DFT results

r2SCAN+rVV10 predicts that the reaction Hf* + 4 F* + 2 HI(g) → Hf vacancy + HfF2I2(g) + 2 HF(g) at a top Hf atom (originally bonded to 6 F) on HfF4(100) (1.52 nm² cell) (remark: this method missed its lab check on which materials etch) has an overall reaction energy per atom removed of 4.29 eV.